Computed values

constrained RPA (on PBEsol's bands without spin) gives CoS2O7 (space group C2) a cRPA Hubbard U for the frontier d bands of 5.6 eV, a constrained-RPA Hund's rule coupling in the frontier d manifold of 0.58 eV, a correlation strength U/W of the frontier d bands from constrained RPA of 4.84 and an energy cost of moving an electron between two ions divided by the hopping broadening of its orbitals of 11.28.
constrained RPA (on r2SCAN's bands without spin) gives K2NaPdF6 (space group I4/mmm) (bands: r2scan) a cRPA Hubbard U for the frontier d bands of 5.6 eV, a constrained-RPA Hund's rule coupling in the frontier d manifold of 0.39 eV, a correlation strength U/W of the frontier d bands from constrained RPA of 5.18 and an energy cost of moving an electron between two ions divided by the hopping broadening of its orbitals of 16.20.
constrained RPA (on PBEsol's bands without spin) predicts that orthorhombic PbV₂O₅ (space group Pmmn, no. 59) has a cRPA Hubbard U for the frontier d bands of 1.4 eV, a correlation strength U/W of the frontier d bands from constrained RPA of 1.29 and an energy cost of moving an electron between two ions divided by the hopping broadening of its orbitals of 1.45.
constrained RPA (on PBEsol's bands without spin) gives K2CuF4 (space group Cmce) a cRPA Hubbard U for the frontier d bands of 2.7 eV, a correlation strength U/W of the frontier d bands from constrained RPA of 5.05 and an energy cost of moving an electron between two ions divided by the hopping broadening of its orbitals of 5.44.
constrained RPA (on PBEsol's bands without spin) predicts that monoclinic AgSe₂O₅ (space group C2/c, no. 15) has a cRPA Hubbard U for the frontier d bands of 2.3 eV, a correlation strength U/W of the frontier d bands from constrained RPA of 2.07 and an energy cost of moving an electron between two ions divided by the hopping broadening of its orbitals of 1.76.
constrained RPA (on PBEsol's bands without spin) gives MoF3 (space group Pm-3m) a cRPA Hubbard U for the frontier d bands of 5.8 eV, a constrained-RPA Hund's rule coupling in the frontier d manifold of 0.38 eV, a correlation strength U/W of the frontier d bands from constrained RPA of 3.00 and an energy cost of moving an electron between two ions divided by the hopping broadening of its orbitals of 3.48.
constrained RPA (on r2SCAN's bands without spin) predicts that NaMnCl3 (space group R-3) (bands: r2scan) has a cRPA Hubbard U for the frontier d bands of 5.4 eV, a constrained-RPA Hund's rule coupling in the frontier d manifold of 0.53 eV, a correlation strength U/W of the frontier d bands from constrained RPA of 2.80 and an energy cost of moving an electron between two ions divided by the hopping broadening of its orbitals of 19.03.
constrained RPA (on r2SCAN's bands without spin) gives cubic Na₃CrS₄ (space group I4̄3m, no. 217) (bands: r2scan) a cRPA Hubbard U for the frontier d bands of 2.3 eV, a constrained-RPA Hund's rule coupling in the frontier d manifold of 0.31 eV, a correlation strength U/W of the frontier d bands from constrained RPA of 2.08 and an energy cost of moving an electron between two ions divided by the hopping broadening of its orbitals of 1.69.
constrained RPA (on r2SCAN's bands without spin) predicts that monoclinic Li₂AgO₂ (space group C2/m, no. 12) (bands: r2scan) has a cRPA Hubbard U for the frontier d bands of 2.8 eV, a correlation strength U/W of the frontier d bands from constrained RPA of 2.56 and an energy cost of moving an electron between two ions divided by the hopping broadening of its orbitals of 3.23.
constrained RPA (on r2SCAN's bands without spin) gives elpasolite K₂NaNiF₆ (bands: r2scan) a cRPA Hubbard U for the frontier d bands of 6.4 eV, a constrained-RPA Hund's rule coupling in the frontier d manifold of 0.59 eV, a correlation strength U/W of the frontier d bands from constrained RPA of 19.47 and an energy cost of moving an electron between two ions divided by the hopping broadening of its orbitals of 14.42.
constrained RPA (on r2SCAN's bands without spin) gives monoclinic TbCrO₄ (terbium chromate(V)) (space group P2₁/c, no. 14) (bands: r2scan) a cRPA Hubbard U for the frontier d bands of 2.2 eV, a correlation strength U/W of the frontier d bands from constrained RPA of 2.76 and an energy cost of moving an electron between two ions divided by the hopping broadening of its orbitals of 3.31.
constrained RPA (on r2SCAN's bands without spin) gives tetragonal K₂V₄O₉ (space group I4̄, no. 82) (bands: r2scan) a cRPA Hubbard U for the frontier d bands of 3.2 eV and a correlation strength U/W of the frontier d bands from constrained RPA of 4.28.
constrained RPA (on PBEsol's bands without spin) predicts that HTT La₂NiO₄ has a cRPA Hubbard U for the frontier d bands of 4.1 eV, a constrained-RPA Hund's rule coupling in the frontier d manifold of 0.51 eV, a correlation strength U/W of the frontier d bands from constrained RPA of 0.94 and an energy cost of moving an electron between two ions divided by the hopping broadening of its orbitals of 3.03.
constrained RPA (on PBEsol's bands without spin) predicts that tetragonal Cu₂ZnO₃ (space group I4̄m2, no. 119) has a cRPA Hubbard U for the frontier d bands of 2.5 eV, a correlation strength U/W of the frontier d bands from constrained RPA of 1.55 and an energy cost of moving an electron between two ions divided by the hopping broadening of its orbitals of 1.47.
constrained RPA (on PBEsol's bands without spin) gives monoclinic CuSiO₃ (copper metasilicate) (space group C2/c, no. 15) a cRPA Hubbard U for the frontier d bands of 2.8 eV, a correlation strength U/W of the frontier d bands from constrained RPA of 2.07 and an energy cost of moving an electron between two ions divided by the hopping broadening of its orbitals of 2.30.
constrained RPA (on PBEsol's bands without spin) predicts that K2AgF4 (space group P21/c) has a cRPA Hubbard U for the frontier d bands of 2.7 eV, a correlation strength U/W of the frontier d bands from constrained RPA of 5.56 and an energy cost of moving an electron between two ions divided by the hopping broadening of its orbitals of 5.67.